First-principles data

With r2SCAN, we obtain for LiNdGeO$_4$ [Pbcn] a m$_e$* of 0.49 mₑ.
With r²SCAN+rVV10, we obtain for Li$_3$Tl$_3$CdBr$_8$ [R-3m] a minimum lithium–bromine bond distance d$_{min}$ of 2.76 Å, a minimum cadmium–bromine bond distance d$_{min}$ of 2.79 Å and a minimum thallium–bromine bond distance d$_{min}$ of 3.27 Å.
Calculations on NbV3Ga2 [C2/m] with r2SCAN yield a cell volume per atom of 14.6 Å3/atom.
Calculations on BiFeOTe$_2$ [P1] with r2SCAN yield a ⟨V$_{Bader}$⟩(Bi) of 22.4 Å^3, a ⟨V$_{Bader}$⟩(Fe) of 12.8 Å^3, a ⟨V$_{Bader}$⟩(O) of 13.3 Å^3 and a ⟨V$_{Bader}$⟩(Te) of 33.8 Å^3.
With r2SCAN, we obtain for LiErS2 [R-3m] an energy separation ΔE to the next valence band of 0.04 eV.
Calculations on KLiTlBi [R3m] with r²SCAN+rVV10 yield a density-of-states mass of conduction electrons of 0.90 mₑ, a N$_c$ at room temperature of 2.1e+19 per cm³, an energy offset of the second conduction band from the first of 1.68 eV, a hole effective mass of 0.40 mₑ, a hole density-of-states effective mass of 1.3 mₑ and an effective density of states for holes at room temperature of 3.9e+19 per cm³.
With r2SCAN, we obtain for Nb4B3C2 [Cmcm] a B$_0$ of 295 GPa.
With r2SCAN, we obtain for BaMg5Si2 [Immm] a main component V$_{zz}$ of the EFG tensor at Ba of 6.72 ×10²¹ V/m², an EFG asymmetry parameter η at the Ba site of 0.32, an absolute value of eQV_zz/h at the barium nucleus of 38.3 MHz, a Ba NQR frequency ν$_{NQR}$ (highest line) of 19.5 MHz, a main component V$_{zz}$ of the EFG tensor at Si of 0.77 ×10²¹ V/m² and an EFG asymmetry parameter η at the Si site of 0.97.
Calculations on potassium hydrogen sulfide [P2$_1$/m] with r2SCAN yield a single-crystal elastic constant C11 of 22.8 GPa, a single-crystal elastic constant C12 of 17.8 GPa, a single-crystal elastic constant C13 of 5.3 GPa, a single-crystal elastic constant C22 of 28.6 GPa, a single-crystal elastic constant C23 of 7.1 GPa and a single-crystal elastic constant C33 of 36.3 GPa.
With r²SCAN+U, we obtain for Mn$_3$Ti$_3$Te$_2$O$_{16}$ [Cm] a number of electrons in occupied 5p states per Te atom of 1.2, an occupied Te 5p band center relative to the valence band maximum of -7.30 eV, a number of electrons in occupied 2p states per O atom of 5.0 and an occupied O 2p band center relative to the valence band maximum of -4.27 eV.
With r²SCAN+rVV10, we obtain for Y$_2$InAs [R-3m] a mean ε2 over 800–2500 nm (interband only, no Drude term) of 12.
Calculations on RbZn13 [Fm-3c] with r2SCAN yield a Re(ε) at 633 nm of -15 and an Im(ε) at 633 nm of 34.
Calculations on Pr$_3$Pd$_6$Sb$_5$ [Pmmn] with r2SCAN yield a Pr-5d N(E$_F$) per eV per Pr atom of 0.60, a Pd-4d N(E$_F$) per eV per Pd atom of 0.26, a Sb-5s N(E$_F$) per eV per Sb atom of 0.028 and a Sb-5p N(E$_F$) per eV per Sb atom of 0.41.
With r²SCAN+rVV10, we obtain for LiBrO$_3$ [P2$_1$] a number of electrons in occupied 4p states per Br atom of 2.5, an occupied Br 4p band center relative to the valence band maximum of -5.79 eV, a number of electrons in occupied 2p states per O atom of 4.8 and an occupied O 2p band center relative to the valence band maximum of -2.01 eV.
Calculations on Y$_2$Zr$_4$In$_3$N$_3$ [C2/c] with r2SCAN yield a minimum zirconium–nitrogen bond distance d$_{min}$ of 2.25 Å, a minimum yttrium–nitrogen bond distance d$_{min}$ of 2.44 Å and a closest In–In contact distance of 3.07 Å.
With r2SCAN, we obtain for TaNiAu$_2$ [P4mm] an ω$_p$ of 5.42 eV, a root mean square (RMS) electron velocity on the Fermi surface of 5.37 ×10⁵ m/s, a λ × ρ$_0$ of 9.57 ×10⁻¹⁶ Ω m², a lowest free-carrier plasma energy of 4.84 eV, a plasma frequency along the direction where it is highest of 5.69 eV and a resistivity–mean free path product along the best axis of 8.19 ×10⁻¹⁶ Ω m².
Calculations on MgCoIrAl [F-43m] with r2SCAN yield a maximum spin moment within an atomic sphere of 1.28 Bohr magnetons.
Calculations on CaCu$_2$AgAs$_2$ [P-3m1] with r2SCAN yield a number of electrons in occupied 4p states per As atom of 4.4 and a band center ε_4p − E$_F$ of occupied As states of -2.93 eV.
Calculations on CrNi [P4/mmm] with r2SCAN yield an ω$_p$ of 4.12 eV, a root mean square (RMS) electron velocity on the Fermi surface of 3.12 ×10⁵ m/s, a λ × ρ$_0$ of 9.73 ×10⁻¹⁶ Ω m², a lowest free-carrier plasma energy of 3.66 eV, a plasma frequency along the direction where it is highest of 4.92 eV and a resistivity–mean free path product along the best axis of 6.74 ×10⁻¹⁶ Ω m².
With r²SCAN+rVV10, we obtain for TlTbP$_2$Se$_6$ [P2$_1$] an E$_f$ of -0.77 eV atom⁻¹.
With HSE06, we obtain for CdCrF$_6$ [R-3] a calculated band gap E$_g$ of 3.14 eV.
With HSE06, we obtain for CaCo2O4 [Cmcm] a magnitude of the largest Co magnetic moment within atomic spheres of 2.99 Bohr magnetons and a magnitude of the largest O magnetic moment within atomic spheres of 0.35 Bohr magnetons.
Calculations on LiBe$_2$AlTe$_4$ [I-42m] with r²SCAN+rVV10 shifted to the HSE06 gap yield an ordinary-ray index of refraction at a wavelength of 589 nm of 2.70 and a real part of the refractive index for E ∥ c at 589 nm of 2.73.
With r2SCAN, we obtain for Li$_4$CuPu$_3$S$_8$ [R-3m] an E$_f$ of -1.57 eV atom⁻¹.
Calculations on SrPd$_2$Bi [Pmmn] with r²SCAN+rVV10 yield a modulus of rigidity (G) of 17.3 GPa, a Young modulus of 46.5 GPa, a Poisson ratio of 0.34, a density of 8.83 g cm⁻³, an inverse volume compressibility of 48.1 GPa and an A^U of 1.3.
Calculations on V$_2$RhPd$_2$Pt [Pmc2$_1$] with r2SCAN yield a calculated band gap E$_g$ of 0.00 eV.
With r2SCAN, we obtain for Bi$_3$O$_3$S [R-3] a number of electrons in occupied 6s states per Bi atom of 1.8, a band center ε_6s − E$_F$ of occupied Bi states of -10.94 eV, a number of electrons in occupied 6p states per Bi atom of 1.7, a band center ε_6p − E$_F$ of occupied Bi states of -5.06 eV, a number of electrons in occupied 2p states per O atom of 4.8 and a band center ε_2p − E$_F$ of occupied O states of -4.96 eV.
Calculations on Cu$_7$ZnAl$_4$ [P-1] with r2SCAN yield a single-crystal elastic constant C44 of 81.7 GPa, a single-crystal elastic constant C55 of 74.5 GPa, a single-crystal elastic constant C66 of 29.8 GPa, a single-crystal elastic constant C14 of -1.1 GPa, a single-crystal elastic constant C15 of 3.9 GPa and a single-crystal elastic constant C16 of -4.0 GPa.
Calculations on LaPd4Ge [Cmmm] with r2SCAN yield a B$_0$ of 137 GPa.
Calculations on LaTl$_5$Po$_4$ [C2/m] with r²SCAN+rVV10 yield a number of electrons in occupied 5d states per La atom of 1.8, an occupied La 5d band center relative to the valence band maximum of -2.24 eV, a number of electrons in occupied 4f states per La atom of 0.2, an occupied La 4f band center relative to the valence band maximum of -1.04 eV, a number of electrons in occupied 6s states per Tl atom of 1.8 and an occupied Tl 6s band center relative to the valence band maximum of -5.32 eV.
With r2SCAN, we obtain for Mg$_4$Pt$_2$Cu [R-3m] a cell volume per atom of 17.2 Å3/atom.
Calculations on Sc$_5$Bi$_3$ [Pnma] with r2SCAN yield a net magnetic moment μ of 0.18 μ_B/atom.